Computed values

Q: What does HISS give for O interstitial defect in a low-density amorphous InGaZnO4 network (5.53 g cm⁻³) (site forming a peroxide in charge state 0, one O bonded to Zn (2.09 Å) and In (2.12 Å), the other to Zn (2.14 Å) and In (2.15 Å), Fermi level at the CBM, relative to ½O2) (remark: a learned potential made the glass; not checked against measurements, and a related check on crystals missed; one site in one model)?
A: The formation energy (charge 0) is 0.84 eV and the formation energy (charge -2) is -2.97 eV.

Task: estimate the optB88-vdW//rev-vdW-DF2 result for CHCO_ads on ruthenium (10-11) (remark: the same calculation in rev-vdW-DF2 missed its lab check).
Answer: formation energy (against CH4(g), H2O(g) and H2(g)) 1.82 eV

Task: estimate the RPBE//rev-vdW-DF2 result for CHCO_ads on molybdenum (321) (remark: the same calculation in rev-vdW-DF2 missed its lab check).
Answer: formation energy (against CH4(g), H2O(g) and H2(g)) 2.03 eV